Simulation summary

Task: estimate the BLYP result for a neutral vacancy on the P sublattice in ordered InP0.5As0.5 (#156) (supercell size: 36 atoms).
Answer: calculated E_gap (HOMO-LUMO) 0.000 eV

Q: What does r²SCAN+D3(BJ) give for a neutral H vacancy in H3SBr (R3m) (35-atom cell)?
A: The net magnetic moment of the simulation cell (spin only) is 1 μB and the maximum local spin moment is 0.309 μB.

Task: estimate the r²SCAN+SOC result for a neutral vacancy on the Zr sublattice in Sc3ZrO (#221) (relative to the pure elements, supercell of 40 atoms).
Answer: formation energy 0.69 eV

Task: estimate the rVV10 result for an atomically thin sheet of PdNb2S2Se4 (#12) (1L).
Answer: D(E) averaged from about 0.2 eV below to about 0.2 eV above E_F 0.183 states/eV per atom

Task: estimate the PBEsol result for ScFeSi (I4/mmm).
Answer: heat of formation -0.72 eV/atom

Task: estimate the PBEsol result for the (010) Si2C surface (#10) (t_film = 7.7 Å).
Answer: workfunction 4.57 eV

Task: estimate the r2SCAN result for an In-for-Al substitution (site 1 of 2) in IrAl3 (#62) (1 in every 24 substituted) (remark: doubtful).
Answer: energy of substitution 1.60 eV

Task: estimate the PBEsol result for TiNb2TaCo4Si4 (#25).
Answer: D(E) averaged from about 0.4 eV below to about 0.4 eV above E_F 0.892 states/eV per atom